Calculated properties

Task: estimate the HSE06 on r2SCAN geometries result for an O atom (bonded to 3 In and 1 Ga; 2.90 Å from the defect) at interstitial H (charge -1; as a hydroxyl; nearest metals Ga at 2.4 Å, Ga at 2.5 Å, In at 2.7 Å, Ga at 2.8 Å and In at 3.0 Å) in a-InGaO (In:Ga = 3:1) (remark: such values missed their lab check; a learned potential made the glass; it may ionize in a larger cell; metals trap two of the electrons, and in HSE06 such forms are almost never as stable as charge +1; includes a lasting rearrangement of the glass; the sign means little, as η is near 1).
Answer: quadrupole coupling C_Q of ¹⁷O -2.28 MHz

Task: estimate the RPBE ΔSCF on r2SCAN+rVV10 geometries result for a surface Ti atom (bonded to 5 N, and to N of the adsorbate; 0.2 Å above the adsorbate-free surface's top heavy atom) beside intact adsorbed NO on bare TiN(100) (coverage 0.86 per nm²) (remark: its lab check passed, but had no case like this).
Answer: core-level Ti 2p3/2 binding-energy shift (relative to the substrate's own line) -0.15 eV

Task: estimate the r2SCAN result for an O vacancy with added H near the interface of amorphous Al2O3 on amorphous In3GaZn2O8 (0.4 Å into the amorphous In3GaZn2O8 from interface 1) (remark: one site in one model; not checked against measurements).
Answer: binding energy (positive if bound) relative to a free H atom (charge +1 before and after) 3.54 eV

Q: What does r2SCAN give for Rh interstitial in a-Ta$_{50}$C$_{25}$N$_{25}$ (relaxed from the largest voids, mean over sites) (remark: this method missed its lab check; a learned potential made the glass; the glass settled further at some sites; single hops understate the barrier to diffusion)?
A: The barrier of the easiest single hop is 1.66 eV and the solution energy at the easiest hop's saddle (against bulk Rh) is 1.69 eV.

Q: What does DD-PBE0 give for an O vacancy in amorphous Ga-Zn oxide (Ga:Zn = 1:1) (162-atom sample no. 6, Fermi level at the conduction band minimum, against ½O2) (remark: a learned potential made the glass; not checked against measurements)?
A: The formation energy at the most stable site (charge +2) is 4.62 eV and the formation energy at the most stable site (charge 0) is 2.90 eV.

Q: What does ωB97M-V//ωB97X-D3(BJ) give for the gas-phase dissociative ionization e⁻ + Hf(NHMe)(OMe)3 → Hf(NHMe)(OMe)2⁺ + OCH3 + 2 e⁻ (remark: not checked against measurements)?
A: The thermochemical threshold energy at 0 K is 10.84 eV.

Task: estimate the harmonic transition-state theory on rev-vdW-DF2 result for the reaction Ni(CO)4* → Ni(CO)3* + CO* on Al/Ni-terminated NiAl(110) precovered with 4.3 CO per nm² (0.94 nm² cell) (remark: this method missed its lab check on clean surfaces' barriers; an adsorbed state may be short-lived; it may split as it lands; may be too fast, as any rise to the separated fragments isn't counted).
Answer: log10 of the forward rate constant in s⁻¹ (200 °C) 11.6, log10 of the forward rate constant in s⁻¹ (300 °C) 11.9 and log10 of the forward rate constant in s⁻¹ (400 °C) 12.0

Task: estimate the RPBE//rev-vdW-DF2 result for the conversion of the adsorbates Al(CH$_3$CH(CH$_2$)CH$_3$)3I and ScI$_2$ into the adsorbates Al(CH$_3$CH(CH$_2$)CH$_3$)2I and Sc(CH$_3$CH(CH$_2$)CH$_3$)I2 on Al$_3$Sc(111) terminated by a mixed Al–Sc layer (remark: this method puts whole depositions too far uphill; an adsorbate has partly split).
Answer: reaction energy (each species adsorbed separately) -0.57 eV